DFT results

Crystal; Case; Functional; Remark; Isotropic ²⁹Si hyperfine coupling a [MHz]; Axial ²⁹Si hyperfine coupling b (A∥ = a + 2b) [MHz]
4H-carborundum; Os replacing Si, 4H polytype, charge +1, spin 1/2, on the quasi-cubic site of Si, about Cs symmetry, nucleus: Si with 4 C at 1.88 to 1.90 Å, 3.15 Å from the atom with the most spin; r²SCAN on HSE06 geometries; the isotropic part lacks core polarization; 5.31; -0.36